Computed values

| formula | symmetry | method | modulus of rigidity [GPa] | Young's modulus [GPa] | Poisson's ratio (μ) | mass density [g cm⁻³] | hydrostatic bulk modulus [GPa] | elastic anisotropy index Aᵁ |
|---|---|---|---|---|---|---|---|---|
| CaCr$_2$La$_2$O$_{12}$Ti$_2$ | #5 | r²SCAN+U | 98.2 | 251 | 0.28 | 5.30 | 190 | 0.07 |
| BiGe$_5$La$_8$ | #82 | r2SCAN | 28.7 | 72.7 | 0.26 | 6.56 | 51.5 | 0.17 |
| Al$_2$Ir$_2$MgNiZr$_3$ | #38 | r2SCAN | 58.1 | 154 | 0.33 | 8.51 | 148 | 1.4 |
| Sr3Ru2Sn7 | Cmmm | r2SCAN | 21.5 | 57.7 | 0.34 | 6.71 | 60.8 | 0.48 |